First-principles data

| compound | space group | case | functional | median free path ℓ of the phonons that carry heat [nm] | median group speed of heat-conducting phonon modes [km/s] | median relaxation time τ of the heat carriers [ps] |
|---|---|---|---|---|---|---|
| CrAlIn<sub>2</sub>O<sub>6</sub> | R3 | 600 K | r2SCAN+U | 43 | 3.7 | 10 |
| SnB<sub>4</sub>O<sub>7</sub> | Pmn2<sub>1</sub> | 300 K | r2SCAN meta-GGA | 7.1 | 2.9 | 2.6 |
| K5La4Si4O16F | I-4 | at 300 K | r2SCAN meta-GGA | 20 | 2.8 | 6.0 |
| SrCrF4 | I4/mcm | at 300 K | r2SCAN+U | 30 | 2.6 | 11 |
| CaSrSi | Pnma | 300 K | r2SCAN meta-GGA | 32 | 2.5 | 12 |
| PtRb<sub>2</sub>As<sub>2</sub> | Cmcm | 300 K | r2SCAN+rVV10 | 11 | 1.4 | 7.3 |
| Ga<sub>2</sub>ZnSeS<sub>3</sub> | P1 | 300 K | r2SCAN meta-GGA | 150 | 2.7 | 52 |
| InSbO<sub>4</sub> | Cmmm | 600 K | r2SCAN meta-GGA | 25 | 3.6 | 7.2 |
| LaPO4 | P21/c | at 600 K | r2SCAN meta-GGA | 8.4 | 2.7 | 2.8 |
| Sn<sub>4</sub>CaSr<sub>3</sub>O<sub>12</sub> | Pm | 600 K | r2SCAN meta-GGA | 18 | 3.4 | 4.3 |
| Fe<sub>5</sub>CuO<sub>8</sub> | F-43m | 300 K | r2SCAN+U | 95 | 3.3 | 25 |
| Sr3Al4O9 | P-1 | at 600 K | r2SCAN meta-GGA | 19 | 3.2 | 5.2 |